GaAs (110) surface, bare before adsorption, with 4.4 × 10¹⁴ Br atoms/cm² adsorbed, 1.35 nm² cell / r2SCAN+rVV10 (remark: a rebuilt layer, which a real surface needn't reach) / mean Bader charge per added bromine atom bonded to 1 Ga -0.53 e / d(Br-Ga), mean for added Br bonded to 1 Ga 2.343 Å
interstitial Si near the interface of Si4O5N2 on Si(001), 1.6 Å into the Si from interface 1, bonded to 5 Si at charge +2, bonded to 4 Si at charge -1 / HSE06 (remark: one site in one model; the defect moves or rebonds away from this site) / net spin magnetic moment in charge state -1 1 μB / shortest bond distance from the Si atom, to a neighboring Si, charge state -1 2.298 Å / IAO partial charge on Si (charge state -1) -0.04 e / maximum on-site spin moment from Hirshfeld partitioning, on Si, charge state -1 0.20 μB